Computed values

Crystal; System; Method; Remark; Thermochemical threshold energy at 0 K [eV]
gas-phase dissociative ionization e⁻ + GeH2(SMe2) → GeH2 + Me2S⁺ + 2 e⁻; -; ωB97M-V//ωB97X-D3(BJ); not checked against measurements; 9.50
the gas-phase ion-pair formation e⁻ + SnMeF2 → SnF2⁻ + CH3⁺ + e⁻; -; PBE0-D3(BJ)//ωB97X-D3(BJ); not checked against measurements; 9.68
gas-phase dissociative electron attachment e⁻ + Hf(OMe)4(CO) → Hf(OMe)4⁻ + CO; -; B2GP-PLYP-D3(BJ)//ωB97X-D3(BJ); not checked against measurements; 0.94
F⁻ formation from gaseous AlH2F by electron-induced ion-pair dissociation, leaving AlH2⁺; -; ωB97M-V//ωB97X-D3(BJ); not checked against measurements; 10.46
gas-phase electron-impact dissociative ionization e + RuBr(CO)4 → Ru(CO)4⁺ + Br + 2e; -; B2GP-PLYP-D3(BJ)//ωB97X-D3(BJ); not checked against measurements; 10.00
gas-phase dissociative electron attachment e⁻ + Si(OH)(OEt)3 → Si(OH)(OEt)2⁻ + OEt; -; ωB97M-V//ωB97X-D3(BJ); "not checked against measurements; a structure keeps a stray imaginary mode"; 3.78
loss of I⁻ from ZnI2 on gas-phase electron attachment to leave neutral ZnI; -; PBE0-D3(BJ)//ωB97X-D3(BJ); not checked against measurements; 0.20
gas-phase dissociative ionization e⁻ + SnMeI3 → SnMeI2 + I⁺ + 2 e⁻; -; PBE0-D3(BJ)//ωB97X-D3(BJ); not checked against measurements; 12.90
the gas-phase dissociative ionization e⁻ + WCl3(OH) → WCl2(OH) + Cl⁺ + 2 e⁻; -; ωB97M-V//ωB97X-D3(BJ); not checked against measurements; 16.76
the gas-phase dissociative ionization e⁻ + CH2C≡CH → CH2C + CH⁺ + 2 e⁻; parent molecule: propargyl radical; r²SCAN-D4//ωB97X-D3(BJ); not checked against measurements; 18.19
gas-phase dissociative electron attachment e⁻ + Si(NMe2)3(OiPr) → Si(NMe2)2(OiPr) + NMe2⁻; -; PBE0-D3(BJ)//ωB97X-D3(BJ); not checked against measurements; 3.66
gas-phase DEA channel YBr2(NH2) + e⁻ → YBr2 + NH2⁻; -; ωB97M-V//ωB97X-D3(BJ); not checked against measurements; 3.73
the gas-phase dissociative ionization e⁻ + InEt2Cl → InEt2⁺ + Cl + 2 e⁻; -; r²SCAN-D4//ωB97X-D3(BJ); not checked against measurements; 10.04
gas-phase ion-pair formation e⁻ + SiF3(OEt) → SiF2(OEt)⁺ + F⁻ + e⁻; -; ωB97M-V//ωB97X-D3(BJ); not checked against measurements; 11.31
gas-phase dissociative electron attachment e⁻ + TeCl(OiPr) → TeCl⁻ + OiPr; -; r²SCAN-D4//ωB97X-D3(BJ); not checked against measurements; -0.08
dissociative electron ionisation of isolated Nb(SH) (products: Nb⁺, SH, 2 e⁻); -; B2GP-PLYP-D3(BJ)//ωB97X-D3(BJ); "not checked against measurements; an atom's spin-orbit lowering may be too small"; 10.30
gas-phase dissociative electron attachment e⁻ + nHexNH2 → CH3CH2CH2CH2CH2CH2NH⁻ + H; parent molecule: hexylamine; r²SCAN-D4//ωB97X-D3(BJ); not checked against measurements; 3.43
gas-phase dissociative ionization e⁻ + ZnF(acac) → ZnF + acac⁺ (rearranged) + 2 e⁻; acac: acetylacetonato; B2GP-PLYP-D3(BJ)//ωB97X-D3(BJ); not checked against measurements; 12.50
the gas-phase dissociative electron attachment e⁻ + CdO → Cd + O⁻; -; B2GP-PLYP-D3(BJ)//ωB97X-D3(BJ); "not checked against measurements; the neutral has a lower form"; -0.75
gas-phase dissociative electron attachment e⁻ + AsMe2(NCO) → AsMe(NCO) + CH3⁻; -; PBE0-D3(BJ)//ωB97X-D3(BJ); not checked against measurements; 2.72
gas-phase dissociative ionization e⁻ + Si(vinyl)4 → Si(vinyl)3 + C2H3⁺ + 2 e⁻; -; CCSD(T)//ωB97X-D3(BJ); not checked against measurements; 12.75
gas-phase ion-pair formation e⁻ + GeMe3(tBu) → GeMe3⁻ + tBu⁺ + e⁻; -; B2GP-PLYP-D3(BJ)//ωB97X-D3(BJ); not checked against measurements; 8.66
process e⁻ + Mo(CO)2(NO) → Mo(CO)(NO)⁻ + CO (DEA, gas phase); -; r²SCAN-D4//ωB97X-D3(BJ); not checked against measurements; 0.67
gas-phase DEA channel Ge(NCO)4 + e⁻ → Ge(NCO)3 + NCO⁻; -; r²SCAN-D4//ωB97X-D3(BJ); not checked against measurements; 0.51